[transition-state theory on optB88-vdW//r²SCAN+rVV10] bare NiSi(010), in the setting Pnma, whose b is the shortest axis, reaction HfCp(NMe2)3 → Hf(C5H5)(NMe2)2* + NMe2* (with further changes of bonds; HfCp(NMe2)3 = (cyclopentadienyl)tris(dimethylamido)hafnium), 1.13 nm² cell, gas at 10 Pa (remark: r2SCAN+rVV10 missed its lab check on sticking probabilities; crowded by its periodic images; the slab has a lower form): log10 of the surface reaction rate constant relative to the adsorbed state, k in s⁻¹, T = 250 °C = 9.7
[transition-state theory on ωB97M-V//r²SCAN+rVV10] a-Al₂O₃ slab with 7.2 surface OH per nm², reaction Ru(dmpd)2 → Ru(dmpd)* + dmpd* (Ru(dmpd)2 = bis(2,4-dimethylpentadienyl)ruthenium), surface cell area 2.22 nm², p = 10 Pa (remark: r2SCAN+rVV10 missed its lab check on sticking probabilities; a higher saddle may lie on the way; an approximate top, which may be no true saddle; one patch of a glass that a learned potential made; other bonds change too; the slab has a lower form; with estimated vibrations): log10 of the surface reaction rate constant relative to the adsorbed state, k in s⁻¹, T = 250 °C = -13.8
[transition-state theory on optB88-vdW//r²SCAN+rVV10] clean TiN(100) surface, reaction Y(MeCp)3 → Y(MeCp)2* + MeCp* (Y(MeCp)3 = tris(methylcyclopentadienyl)yttrium) at a full inhibitor layer of aniline (bound by aniline → C6H6N* + ½ H2; 4.5 per nm²), surface cell area 1.78 nm², p = 10 Pa (remark: not checked against measurements; a surface atom is drawn up, over an unknown barrier; from a constrained structure, not a true saddle; its electronic state is in doubt; with estimated vibrations): log10 of the surface reaction rate constant relative to the adsorbed state, k in s⁻¹, T = 250 °C = -39.4
[transition-state theory on rev-vdW-DF2//r²SCAN+rVV10] bare Cu(111), reaction [C5H4N]* + Ru(tmm)(CO)3 → [C5H4N]Ru(tmm)(CO)2* + CO (Ru(tmm)(CO)3 = tricarbonyl(trimethylenemethane)ruthenium) at a full inhibitor layer of pyridine (bound by pyridine → C5H4N* + ½ H2; 4.7 per nm²), less one molecule per cell,, 1.48 nm² cell, gas at 10 Pa (remark: not checked against measurements; from a constrained structure, not a true saddle; with estimated vibrations): log10 of the surface reaction rate constant relative to the adsorbed state, k in s⁻¹, T = 250 °C = -18.2
[transition-state theory on rev-vdW-DF2//r²SCAN+rVV10] clean Ru(0001), reaction Ru(tmm)(CO)3 → C7H5O3Ru* + H* (by C-H scission; Ru(tmm)(CO)3 = tricarbonyl(trimethylenemethane)ruthenium) at a full inhibitor layer of diethyl sulfide (bound by Et2S → C2H5S* + C2H5*; 2.5 per nm²), surface cell area 1.57 nm², p = 10 Pa (remark: not checked against measurements; from a constrained structure, not a true saddle; the inhibitors move aside, over an unknown barrier; the top may be a constrained point on the way into the layer; with estimated vibrations): log10 of the surface reaction rate constant relative to the adsorbed state, k in s⁻¹, T = 250 °C = 1.5
[transition-state theory on rev-vdW-DF2//r²SCAN+rVV10] (0001) facet of wurtzite-type ZnO bearing 5.6 bridging hydroxyl (OH) groups per square nanometer, reaction Hf(NMe2)4 → Hf(NMe2)3* + NMe2* (Hf(NMe2)4 = tetrakis(dimethylamido)hafnium) at a full inhibitor layer of (dimethylamino)trimethylsilane (bound by SiMe3(NMe2) + H* → SiC3H9* + C2H7N; 2.8 per nm²), less one molecule per cell,, surface cell area 1.44 nm², p = 10 Pa (remark: not checked against measurements; a lower path may exist; a surface atom is drawn up, over an unknown barrier; from a constrained structure, not a true saddle; the polar slab has an unscreened field; the top may be a constrained point on the way into the layer; with estimated vibrations): log10 of the surface reaction rate constant relative to the adsorbed state, k in s⁻¹, T = 250 °C = 0.1
[transition-state theory on optB88-vdW//r²SCAN+rVV10] bare cubic TaN(100), distorted, reaction BuSH → SH* + C4H9* (BuSH = butanethiol), 1.54 nm² cell, gas at 10 Pa (remark: r2SCAN+rVV10 missed its lab check on sticking probabilities; a structure isn't fully relaxed; its electronic state is in doubt; the ideal slab's distortion is peculiar to this cell; with estimated vibrations): log10 of the surface reaction rate constant relative to the adsorbed state, k in s⁻¹, T = 250 °C = 5.4
[transition-state theory on optB88-vdW//r²SCAN+rVV10] amorphous Si3N4 with 4.3 NH2 and 4.3 NH per nm², reaction N-H* + Hf(NMe2)4 → N-Hf(NMe2)3* + HNMe2 (Hf(NMe2)4 = tetrakis(dimethylamido)hafnium) at a full inhibitor layer of 1,2-ethanedithiol (bound by ethanedithiol + NH2* → C2H5S2* + NH3; 3.4 per nm²), 1.16 nm² cell, gas at 10 Pa (remark: not checked against measurements; an unconfirmed saddle; its edge-sharing tetrahedra may be unusually reactive; one patch of a glass that a learned potential made; the reference layer relaxed to a lower form; the slab has a lower form; with estimated vibrations): log10 of the surface reaction rate constant relative to the adsorbed state, k in s⁻¹, T = 250 °C = -10.7